DFT results

Calculations on HfO3 (Cmcm) ((010) plane strained biaxially by +0.5%) with MS0 yield a 50th-percentile optical transition energy of 9.993 eV.
With hybrid DFT (HSE06), we obtain for Hf2Ge (I4/mcm) ((110) plane strained biaxially by -1.6%) a volume per atom of 18.9 Å^3/atom.
Calculations on HfIrAu (Cmcm) with hybrid DFT (HSE06) yield an E_f of -0.67 eV per atom.
With BEEF-vdW, we obtain for MnPt3O8 (R-3m) a total magnetic moment per atom of 0.25 μB/atom.
With SevenNet-l3i5 (machine-learned potential), we obtain for AuCuFe2O4 (P-6m2) an elastic stiffness constant C44 of 21.84 GPa, a Poisson's ratio (Hill) of 0.371, a polycrystalline longitudinal sound velocity of 5.086 km s⁻¹, a polycrystalline transverse sound velocity of 2.300 km s⁻¹ and a Debye temperature from elastic constants of 334.3 K.
With hybrid DFT (HSE06), we obtain for Sc5CuSe6S2 (R3m) ((0001) plane strained biaxially by +0.5%) a theoretical lowest direct bandgap of 1.982 eV, a strain energy of 0.328 meV/atom and an avg. in-plane stress (+ = tension) of 0.517 GPa.
With hybrid DFT (HSE06), we obtain for Hf2Nb3Te4 (Cm) (+3.6% [001]/[010] shear strain) a density of states within about 0.2 eV of the Fermi energy of 0.316 states/eV per atom.
With DFT (LDA), we obtain for MoMn2Al5 (I4/mmm) (-4.5% axial strain in the [100] direction) a density of states within about 0.2 eV of the Fermi energy of 0.631 states/eV per atom, a spin polarization P close to the Fermi level of -8.18 % and a maximum local spin moment of 2.103 μB.
Calculations on Zn4O3S (I-42m) with MACE-MPA-0 (machine-learned potential) yield a volume per atom of 13.9 Å^3/atom.
Calculations on Ba3SrMg4 (P4/mmm) (+3% uniaxial strain along [001], other dimensions held) with hybrid DFT (HSE06) yield a theoretical band gap of 0.00 eV.
With DFT (PBEsol), we obtain for ordered Mg0.5Zn0.5S0.75Se0.25 (R3m) a volume per atom of 21.6 Å^3/atom.
Calculations on Sc2SiSe (R-3m) with DFT (PBEsol) yield a density of states within about 0.2 eV of the Fermi energy of 0.281 states/eV per atom and an average band velocity magnitude at EF of 4.802 10⁵ m/s.